First-principles data

| Crystal | Space group | Functional | Result |
|---|---|---|---|
| YNi₂Al | R3̄m | r2SCAN meta-GGA | resistivity times mean free path along worst axis 16.5 ×10⁻¹⁶ Ω m² |
| Hf₄CuGe | I422 | r2SCAN meta-GGA | resistivity times mean free path along worst axis 17.6 ×10⁻¹⁶ Ω m²; spin polarisation of current 4 % |
| La₂RhSi₂ | C2/m | r2SCAN meta-GGA | resistivity times mean free path along worst axis 31.8 ×10⁻¹⁶ Ω m² |
| Y2ZnSi2 | P4/mbm | r2SCAN meta-GGA | resistivity times mean free path along worst axis 34.0 ×10⁻¹⁶ Ω m² |
| SnSb7 | Pm | r²SCAN+rVV10 | resistivity times mean free path along worst axis 39.2 ×10⁻¹⁶ Ω m² |
| Y₂ScRhAl₃Ge₂ | Amm2 | r2SCAN meta-GGA | resistivity times mean free path along worst axis 37.3 ×10⁻¹⁶ Ω m² |
| ScZr₃ | Pmm2 | r2SCAN meta-GGA | resistivity times mean free path along worst axis 38.4 ×10⁻¹⁶ Ω m² |
| HfNb₃Mn₈ | Cm | r2SCAN meta-GGA | resistivity times mean free path along worst axis 57.8 ×10⁻¹⁶ Ω m² |